When HfTi2InC [P4/mmm] is calculated with PBEsol, the DOS near EF (about ±0.4 eV) is 0.711 states/eV per atom.
When tetragonal ordered Ta0.5Nb0.5Pt4 [#83] is calculated with MS0, the DOS near EF (about ±0.4 eV) is 0.973 states/eV per atom and the energy relative to the composition-weighted average of TaPt4 and NbPt4 in their I4/m forms is -0.360 meV per atom.
We ran vdW-DF3-opt1 on orthorhombic WRh2Cu [#69] and found that its DOS near EF (about ±0.4 eV) is 0.504 states/eV per atom.
When CrPd2Ni3P3 [Amm2] is calculated with PBEsol, the DOS near EF (about ±0.4 eV) is 0.454 states/eV per atom, the near-EF spin polarization is 6.78 %, the G_VRH is 69.00 GPa, the Hill Young's modulus EH is 186.5 GPa, the frequency of the highest optical mode at Γ in the computed cell is 386.4 cm^-1 and the largest local magnetic moment (spin contribution) is 1.584 μB.
We ran OFR2 on orthorhombic BaInZnGa2 [#22] and found that its DOS near EF (about ±0.4 eV) is 0.323 states/eV per atom.
When tetragonal Ru3RhSn8 [#89] ((100) biaxial strain, ε = +2%) is calculated with rev-vdW-DF2, the DOS near EF (about ±0.4 eV) is 0.566 states/eV per atom.
We ran r2SCAN on monoclinic Ca3Y2ScPt6 [#5] and found that its DOS near EF (about ±0.4 eV) is 0.448 states/eV per atom, its frequency of the highest optical mode at Γ in the computed cell is 222.3 cm^-1 and its energy relative to the composition-weighted average of CaYPt2 and CaScPt2 in their Amm2 forms is 3.623 meV per atom.
When monoclinic In6S2Se2Te5 [#12] is calculated with LDA, the DOS near EF (about ±0.4 eV) is 0.272 states/eV per atom.
We ran r2SCAN on triclinic InGa2NPAs [#1] and found that its DOS near EF (about ±0.4 eV) is 0.036 states/eV per atom, its frequency of the highest optical mode at Γ in the computed cell is 562.8 cm^-1 and its energy relative to the composition-weighted average of Ga3NPAs and In3NPAs in their Cm forms is 46.64 meV per atom.
When Hf3V3C5N [P4/mmm] is calculated with r2SCAN+D3(BJ), the DOS near EF (about ±0.4 eV) is 0.421 states/eV per atom and the largest local magnetic moment (spin contribution) is 1.355 μB.
When rhombohedral Ge4As7N [#146] (using the Si4As7N cell parameters) is calculated with vdW-DF2, the DOS near EF (about ±0.4 eV) is 0.458 states/eV per atom.
When tetragonal MnNi2AuN [#123] is calculated with PBEsol, the DOS near EF (about ±0.4 eV) is 0.711 states/eV per atom, the near-EF spin polarization is -10.70 %, the frequency of the highest optical mode at Γ in the computed cell is 636.1 cm^-1 and the largest local magnetic moment (spin contribution) is 2.896 μB.
When orthorhombic TaN [#63] is calculated with OFR2, the DOS near EF (about ±0.4 eV) is 0.249 states/eV per atom.
When tetragonal PtNiCu2 [#123] is calculated with vdW-DF3-opt1, the DOS near EF (about ±0.4 eV) is 1.351 states/eV per atom.
We ran PBEsol on monoclinic InGa6N4Sb3 [#8] and found that its DOS near EF (about ±0.4 eV) is 0.242 states/eV per atom.
When monoclinic TiZn5 [#10] is calculated with vdW-DF3-opt1, the DOS near EF (about ±0.4 eV) is 0.455 states/eV per atom.
When monoclinic Ba4PtP [#10] is calculated with HSE06, the DOS near EF (about ±0.4 eV) is 0.553 states/eV per atom.
When rock-salt YSb [Fm-3m] is calculated with vdW-DF-C09, the DOS near EF (about ±0.4 eV) is 0.147 states/eV per atom.
When monoclinic FeLa2TiO6 [#14] is calculated with PBEsol, the DOS near EF (about ±0.4 eV) is 0.308 states/eV per atom, the near-EF spin polarization is -99.12 % and the largest local magnetic moment (spin contribution) is 3.459 μB.
When AlB2-type TaB2 [#191] is calculated with r2SCAN+rVV10, the DOS near EF (about ±0.4 eV) is 0.326 states/eV per atom.
When tetragonal LaLuH4 [#129] (2/2 superlattice) is calculated with PBEsol, the DOS near EF (about ±0.4 eV) is 0.257 states/eV per atom, the G_VRH is 45.12 GPa, the Hill Young's modulus EH is 113.7 GPa, the Poisson's ratio νH in the Hill approximation is 0.260, the longitudinal wave velocity of the polycrystalline aggregate is 4.391 km/s and the vt (polycrystal) is 2.502 km/s.
When HfTaNb4N6 [P-6m2] is calculated with r2SCAN+SOC, the DOS near EF (about ±0.4 eV) is 0.230 states/eV per atom.
We ran r2SCAN on monoclinic YZrSn2 [#6] and found that its DOS near EF (about ±0.4 eV) is 0.422 states/eV per atom and its frequency of the highest optical mode at Γ in the computed cell is 209.8 cm^-1.
We ran vdW-DF-cx on trigonal Sn4Ge7Pb [#156] and found that its DOS near EF (about ±0.4 eV) is 0.156 states/eV per atom.